## As vacancy close to the interface between Al2O3 and the As-terminated In0.5Ga0.5As(001) surface, 1.1 Å into the In0.5Ga0.5As from interface 1, the upper As-terminated (001) face of In0.5Ga0.5As against Al2O3, at a site bonded to 1 Al + 1 Ga + 1 In
DFT (r2SCAN) results
remark: one site in one model; one charge is only metastable; a charge may be bound only by the small cell; the same calculation in HSE06 missed its lab check
ε(0/-1) − E_VBM, In0.5Ga0.5As: 0.76 eV